Computed values

compound & symmetry & system & method & remark & result \\
\hline
α-quartz SiO$_2$ & P3$_2$21, #154 & Ge$_{\mathrm{Si}}$-Cu$_{\mathrm{i}}$ complex, lowest-energy configuration for each charge state & HSE06 & energies and stresses disagree on it; not checked against measurements & pressure derivative of the (+2/+1) level position above the valence-band maximum 62 meV/GPa; pressure coefficient of E$_C$ − ε(+2/+1) 43 meV/GPa \\
rhombohedral perovskite LaAlO$_3$ & - & Cr$_{\mathrm{Al}}$, lowest-energy configuration for each charge state & DD-r2SCAN & rough, as the host's stress is far from linear; not checked against measurements & pressure derivative of the (+1/0) level position above the valence-band maximum 17 meV/GPa; pressure coefficient of E$_C$ − ε(+1/0) -25 meV/GPa \\